Calculated properties

the reaction Ru(acac)3* → Ru(CH3C(O)CHC(CH2)O)(acac)2* + H* on Ru(0001) precovered with 3.8 NH per nm² (1.59 nm² cell, acac: acetylacetonate) was studied in r2SCAN+rVV10//rev-vdW-DF2 (remark: the same calculation in rev-vdW-DF2 missed its lab check on clean surfaces' barriers), where its activation barrier from the adsorbed reactant equals 0.02 eV and its energy of the transition state less that on the clean surface, both relative to the gas equals 1.03 eV. the reaction CH4* → CH3* + H* on Al-terminated RuAl(100) precovered with 7.4 CH3 per nm² (1.07 nm² surface supercell) was studied in optB88-vdW//rev-vdW-DF2 (remark: the same calculation in rev-vdW-DF2 missed its lab check on clean surfaces' barriers; the layer rearranges into a higher form than its reference, and a lower one may exist), where its activation barrier from the adsorbed reactant equals 1.89 eV, its reverse activation barrier from the separately adsorbed products equals 1.14 eV, its energy of the transition state relative to the gas-phase reactant equals 1.72 eV and its energy of the transition state less that on the clean surface, both relative to the gas equals 0.31 eV.